Formula & Space group & Case & Method & Result \\
\hline
HgAg$_{2}$SiS$_{2}$Te$_{2}$ & C2 & - & TASK & computed minimum direct band gap 1.117 eV \\
Y$_{4}$SiO$_{8}$ & C2/m & - & PBEsol & computed minimum direct band gap 3.586 eV \\
Cu$_{2}$AgPS$_{4}$ & I$\bar{4}$2m & - & PBE0 & computed minimum direct band gap 3.413 eV \\
CdAuAgSiS$_{4}$ & I$\bar{4}$ & - & evGW0@r2SCAN & computed minimum direct band gap 1.711 eV \\
CsHgGaF6 & P312 & +3% shear strain between [11-20] and [1-100] & HSE06 & computed minimum direct band gap 5.169 eV; energy difference ΔE with respect to the unstrained lattice 0.587 meV/atom; τ 0.286 GPa \\
La3Cu3Sb4 & I-43d & - & vdW-DF2 & computed minimum direct band gap 0.416 eV \\
In4BNP4 & R3m & -1.2% uniaxial strain along [0001] & HSE06 & computed minimum direct band gap 0.229 eV \\
SnHf$_{2}$SSe$_{5}$ & P3m1 & +2% biaxial strain in the (0001) plane & r2SCAN0 & computed minimum direct band gap 2.800 eV \\